Simulation summary

Q: What does hybrid DFT (HSE06) give for La substituting for Hf in orthorhombic HfO2 (hafnium(IV) oxide) in Pca21 (spin-polarized, total moment 3 μB at charge state +2 and 2 μB at charge state +1) (remark: the same atoms are lower as another defect; the spin is unsure; from an extrapolated curve; such barriers missed their lab check, and real ones can be far lower)?
A: The Marcus barrier for valence-band hole capture by the +1 charge state is 0.15 eV.

Q: What does hybrid DFT (HSE06) give for Ge at a substitutional site complexed with Te at a substitutional site in Si (elemental silicon) (spin-polarized, total moment 0 μB at charge state +2 and 1 μB at charge state +1) (remark: such barriers missed their lab check, and real ones can be far lower)?
A: The Marcus barrier for conduction-band electron capture by the +2 charge state is 1.25 eV.

Q: What does hybrid DFT (HSE06) give for Co on Al's site in alpha-Al2O3 in R-3c (net spin 0 μB at charge 0 and 1 μB at charge -1, in a metastable form at charge -1) (remark: a lower electronic state was found; a real capture probably passes through an excited state; such barriers missed their lab check, and real ones can be far lower)?
A: The Marcus barrier for conduction-band electron capture by the 0 charge state is 1.27 eV, the classical hole-capture energy barrier from the crossing of the configuration-coordinate curves, initial charge -1 is 1.22 eV and the Marcus barrier for valence-band hole capture by the -1 charge state is 1.02 eV.